With PET-OMat-S (machine-learned potential), we obtain for ordered Hf0.25Zr0.75C in No. 221 a polycrystalline longitudinal sound velocity of 7.367 km/s, a shear sound speed (polycrystalline) of 4.446 km/s and a Debye temperature derived from elastic moduli of 623.7 K.
With GGA-PBE, we obtain for ordered Sn0.125Si0.875C in No. 6 a polycrystalline longitudinal sound velocity of 10.42 km/s, a shear sound speed (polycrystalline) of 6.520 km/s and a Debye temperature derived from elastic moduli of 956.6 K.